Calculated properties

PBEsol run on Hf3ZrO8 in P-4m2, neutral Zr vacancy, 48-atom cell finished: mean outward relaxation of the nearest neighbours around the defect = 0.082 Å, largest displacement of a host atom = 0.175 Å
PBE run on rhombohedral PtCo3GeSi3 in #146, neutral antisite Co on the Pt sublattice, 32-atom supercell finished: mean outward relaxation of the nearest neighbours around the defect = -0.073 Å, largest displacement of a host atom = 0.120 Å